Computed values

Ni2In-type Co2Ge, at 20 GPa; DFT-PBEsol; calculated E_g: 0.00 eV [experimental value: Co2Ge (hexagonal, P63/mmc) at ambient pressure: band gap = 0 eV (metallic, no gap)]
HfWO5 (space group I4mm); HSE06@PBE; calculated E_g: 3.30 eV
Zn2GaAl3O8 (space group R-3m), on the lattice of Zn2InAl3O8; DFT-PBEsol; calculated E_g: 3.03 eV
InGaO3 (space group R3c); DFT-PBEsol; calculated E_g: 1.67 eV [experimental value: InGaO3 (β-Ga2O3 type, C2/m): band gap = 3.3 eV (approximate)]
PbSrZr2O6 (space group Cmmm), on the lattice of BaSrZr2O6; DFT-r2SCAN; calculated E_g: 3.61 eV
Pb2AsNbO6 (space group Pmm2); DFT (LDA); calculated E_g: 0.00 eV
Cs2LiInI6 (space group P4/mmm); DFT-r2SCAN; calculated E_g: 0.00 eV
InAl2As3 (space group P3m1); GW (G₀W₀@PBE); calculated E_g: 1.34 eV
PdNiGe (space group P63/mmc); DFT (LDA); calculated E_g: 0.00 eV
GaAlNP (space group P3m1); rev-vdW-DF2; calculated E_g: 0.00 eV
RbCaInP2 (space group P-4m2), -1.2% biaxial strain in the (001) plane; GW (G₀W₀@PBE); calculated E_g: 1.68 eV
h-BN (space group P63/mmc), -2.4% biaxial strain in the (0001) plane; PBE0@PBE; calculated E_g: 5.74 eV [experimental value: unstrained BN (hexagonal, P63/mmc): band gap = 6.4 eV (approximate)]
ZrO2 (space group P42/nmc); GW (G₀W₀@PBE); calculated E_g: 5.56 eV [experimental value: band gap = 5.8 eV (tetragonal)]
Cu3AsSe4 (space group I-42m), -1.5% uniaxial strain along [001]; DFT-PBE; calculated E_g: 0.00 eV [experimental value: unstrained Cu3AsSe4 (I-42m): band gap = 0.88 eV (298 K)]
AgCrS2 (space group R3m), -1% uniaxial strain along [0001]; DFT-r2SCAN; calculated E_g: 1.16 eV
Bi2ScAlO6 (space group P4/mmm); HSEsol; calculated E_g: 1.71 eV
Cd3S2Se (space group P3m1); GW (G₀W₀@PBE); calculated E_g: 1.41 eV
wurtzite MgSe (space group P63mc); PBE0; calculated E_g: 4.31 eV [experimental value: MgSe (zinc blende, F-43m): band gap = 4.05 eV (300 K)]
In7P5As2 (space group R3m); DFT-PBEsol (remark: doubtful: the gap is so narrow that the bands may be crossed or inverted); calculated E_g: 0.10 eV
GeSi2O6 (space group C2), +1.5% biaxial strain in the (010) plane, other dimensions held; HSE06@PBE; calculated E_g: 6.22 eV
HfW2CN2 (space group P3m1), at 3 GPa; DFT-PBEsol; calculated E_g: 0.00 eV
LaLuO3 (space group R-3c), at 4 GPa; HSE06@PBE; calculated E_g: 6.33 eV [experimental value: LaLuO3 (perovskite, Pnma) at ambient pressure: optical gap = 5.6 eV]
ScGe2SbTe5 (space group P3m1); DFT-HSE06; calculated E_g: 0.65 eV
Na2SO (space group P31m), -2% biaxial strain in the (0001) plane; PBE0@PBE; calculated E_g: 3.09 eV
ZnS (space group P63mc), at 12 GPa; HSEsol; calculated E_g: 3.94 eV [experimental value: ZnS (4H, P63mc) at ambient pressure: band gap = 3.85 eV]
Sn4Ge7Si (space group P3m1), +2.25% shear strain between [0001] and [11-20]; DFT-PBEsol; calculated E_g: 0.00 eV
SrCaSn2O6 (space group Fm-3m), at 7.5 GPa; HSE06@PBE; calculated E_g: 3.90 eV
GeCrTe3, sheet; DFT-PBE; calculated E_g: 0.29 eV
YInGa2O6 (space group R3), +1% biaxial strain in the (10-10) plane; HSE06@PBE; calculated E_g: 3.56 eV
Na5LiF6 (space group C2/m); HSE06@PBE; calculated E_g: 8.49 eV
CdTe (space group P63/mmc); MS2; calculated E_g: 0.00 eV [experimental value: CdTe (zinc blende, F-43m): band gap = 1.5 eV]
4H diamond (C) (space group P63/mmc); DFT-PBEsol; calculated E_g: 4.43 eV [experimental value: C (diamond, Fd-3m): band gap = 5.45 eV (298 K)]